crystal & symmetry & system & functional & remark & result \\
\hline
the gas-phase ligand exchange AlCl3 + Al(CH3)3 → Al(CH3)Cl2 + Al(CH3)2Cl & - & - & ωB97X-D3(BJ) & - & ΔS$_r$(T = 298 K, P = 1 bar) 19.7 J/(mol K); ZPE correction to ΔH$_{rxn}$ 1.9 kJ/mol \\
ZrO$_2$ in non-crystalline form & - & reaction Zr-O + NH3 → Zr-NH2 + H-O of one molecule with one Zr-O bond, at one 2.02 Å bond picked as typical, with the attacked Zr bonded to 7 O, and the leaving O to 3 Zr at angles of 107° and 145° to the bond & transition-state theory on r2SCAN+rVV10 & not checked against measurements; a learned potential made the glass; other bonds change too; may be several orders of magnitude too high; the search is unsure in glasses with a metal; rough, as the saddle's unstable mode wasn't resolved; the attacked bond doesn't fully break; no tunnelling or back reaction & log10 per-bond rate (s⁻¹, equilibrated with 1 bar of gas, 25 °C) -45.7 \\
bare Co(0001) versus amorphous SiO2 with 4.1 OH per nm² & - & initial uptake of MoCl5 after the inhibitor acetylacetone (enol) (100 Pa; a full layer wherever it stays), precursor at 10 Pa & transition-state theory on optB88-vdW//r2SCAN+rVV10 (no better than guessing on published processes) & r2SCAN+rVV10 missed its lab check on sticking probabilities; first steps on ideal surfaces, not a film's selectivity; one patch of a glass that a learned potential made; the limits are for a further step that takes 1 s or no time; the slab has a lower form; this approach missed its lab check on selectivity; uptake on Co(0001) is rough; uptake on SiO2 may be too low & minimum log10 ratio of the uptake rate on Co(0001) to that on SiO$_2$ at 250 °C -6.6; minimum log10 ratio of the uptake rate on Co(0001) to that on SiO$_2$ at 400 °C -8.3; upper limit of the log10 uptake-rate ratio Co(0001)/SiO$_2$ at 250 °C 0.0; upper limit of the log10 uptake-rate ratio Co(0001)/SiO$_2$ at 400 °C 0.4 \\
rhombohedral germanium(II) telluride & - & tungsten on the germanium site, in the growth that favours it most, with chemical potentials relative to the elements of -0.17 eV for W and 0 eV for Ge & r2SCAN+rVV10 with HSE06 band edges & the defect may not keep this charge in a larger cell; not checked against measurements & E$_f$(q = +3, E$_F$ = E$_{VBM}$) 2.65 eV; E$_f$(q = +2, E$_F$ = E$_{VBM}$) 2.29 eV \\
cubic AlIn$_3$As$_4$ & P$\bar{4}$3m & phosphorus on the aluminum site, an ordered alloy & r2SCAN+rVV10 & - & Bader charge on P for defect charge state q = +2 -0.07 e; Bader charge on P for defect charge state q = +1 0.02 e; Bader charge on P for defect charge state q = 0 -0.13 e \\
SiH$_3$N(CH$_3$)$_2$_ad → SiH$_2$N(CH$_3$)$_2$_ad + H_ad on δ-Ni$_2$Si (100) (Ni-terminated, axes b < a < c) & - & - & r2SCAN+rVV10//rev-vdW-DF2 & not checked against measurements & reaction energy for separately adsorbed reactants and products -0.59 eV \\
α-cristobalite SiO$_2$(101) surface with 4.9 single silanol groups per nm² & - & C atom (in a molecule with no bond to the surface; bonded to H and 2 N; C-N 1.33 Å) of intact adsorbed 1,2,4-triazole, coverage 0.61 per nm² & r2SCAN+rVV10 & - & bond distance R(C–H) 1.08 angstrom; height above the topmost non-hydrogen atom of the adsorbate-free surface 1.3 angstrom \\
Co_3 on single-layer WSe$_2$ & - & unreacted with the surface & rev-vdW-DF2 & the same calculation in r2SCAN+rVV10 missed its lab check; rests on an intact structure that is metastable against reacting with the surface & energy of the heaped or upright form less the flat-lying form -0.60 eV \\